First-principles data

Compound & Space group & System & lab value & Theory & Remark & Result \\
\hline
ZrTiSi4 (zirconium titanium silicide) & F222 & +1.6% biaxial strain in the (010) plane & - & MS2 & - & density of states within about 0.2 eV of the Fermi energy 0.344 states/eV per atom; E(ε) − E(0) 9.637 meV per atom; ⟨σ_∥⟩ (tension positive) 6.166 GPa \\
LiAg2Cl6 (lithium silver chloride) & P321 & - & - & r2SCAN & - & density of states within about 0.2 eV of the Fermi energy 0.523 states/eV per atom \\
intermetallic Mg2PdIn & F-43m & - & - & r2SCAN+SOC & - & density of states within about 0.2 eV of the Fermi energy 0.236 states/eV per atom; avg. Fermi velocity v_F 11.45 10⁵ m/s \\
Zr2CN & R-3m & +0.5% biaxial strain in the (0001) plane & - & rev-vdW-DF2 & - & density of states within about 0.2 eV of the Fermi energy 0.255 states/eV per atom; avg. Fermi velocity v_F 8.078 10⁵ m/s \\
NiPd5Ge2Si & Pm & on the lattice of PtPd5Ge2Si & - & PBE & - & density of states within about 0.2 eV of the Fermi energy 0.257 states/eV per atom \\
Ir3Ga & P63/mmc & - & - & PBE & - & density of states within about 0.2 eV of the Fermi energy 0.984 states/eV per atom \\
InBAsP & Pmm2 & - & - & PBE & - & density of states within about 0.2 eV of the Fermi energy 0.258 states/eV per atom; Voigt–Reuss–Hill shear modulus 43.86 GPa; Young's modulus (Voigt–Reuss–Hill average) 111.2 GPa \\
η-AuSn4 & Ccce & - & - & PBE & - & density of states within about 0.2 eV of the Fermi energy 0.449 states/eV per atom \\
YMg3Si2 (yttrium magnesium silicide) & P6/mmm & at 0.5 GPa & - & LDA & - & density of states within about 0.2 eV of the Fermi energy 0.453 states/eV per atom \\
Cu2Sb2Se5 & P-3m1 & - & - & LDA & doubtful & density of states within about 0.2 eV of the Fermi energy 0.582 states/eV per atom \\
Ta3W2Ru5 & P2/m & - & - & r2SCAN & - & density of states within about 0.2 eV of the Fermi energy 0.577 states/eV per atom \\
intermetallic Ti2PtAl5 & P2 & - & - & PBEsol & - & density of states within about 0.2 eV of the Fermi energy 0.567 states/eV per atom \\
TiNbCr2C2 & P4mm & on the lattice of TiWCr2C2 & - & PBE & - & density of states within about 0.2 eV of the Fermi energy 0.408 states/eV per atom \\
VMoS4 (vanadium molybdenum sulfide) & P-6m2 & - & - & PBE+D3(BJ) & - & density of states within about 0.2 eV of the Fermi energy 0.294 states/eV per atom; spin polarization P close to the Fermi level -38.50 %; largest on-site spin moment 0.694 Bohr magnetons \\
CuS & P42/mmc & - & - & r2SCAN & - & density of states within about 0.2 eV of the Fermi energy 0.386 states/eV per atom; avg. Fermi velocity v_F 6.288 10⁵ m/s \\
TaO2 (tantalum oxide) & I41/amd & on the lattice of TiO2 & - & PBEsol & - & density of states within about 0.2 eV of the Fermi energy 0.216 states/eV per atom \\
FeB-type HfSi & - & +1.5% shear strain between [001] and [010] & - & PBEsol & - & density of states within about 0.2 eV of the Fermi energy 0.216 states/eV per atom; E(ε) − E(0) 0.987 meV per atom; τ 1.279 GPa \\
intermetallic TaMoRu3Co3 & Pm & - & - & LDA & - & density of states within about 0.2 eV of the Fermi energy 0.946 states/eV per atom \\
Ca3Hf3Cd2C2 (calcium hafnium cadmium carbide) & P-4m2 & - & - & WC & - & density of states within about 0.2 eV of the Fermi energy 0.863 states/eV per atom \\
hcp Nb & P63/mmc & - & - & PBEsol & - & density of states within about 0.2 eV of the Fermi energy 1.335 states/eV per atom; avg. Fermi velocity v_F 5.073 10⁵ m/s \\
Mn3GaN & Pm-3m & - & ordered moment = 2.34 μB (cubic, for Mn, 4.2 K) & LDA & - & density of states within about 0.2 eV of the Fermi energy 0.708 states/eV per atom; spin polarization P close to the Fermi level -11.78 %; largest on-site spin moment 0.868 Bohr magnetons \\
CoNi2CuAl4 & Pmmm & +0.75% uniaxial strain along [001] & - & PBEsol & - & density of states within about 0.2 eV of the Fermi energy 0.465 states/eV per atom \\
ScVO2Se2 & P-6m2 & - & - & LDA & - & density of states within about 0.2 eV of the Fermi energy 0.693 states/eV per atom; largest on-site spin moment 0.000 Bohr magnetons \\
CoAuSi4 & R-3m & - & - & PBE & - & density of states within about 0.2 eV of the Fermi energy 0.359 states/eV per atom \\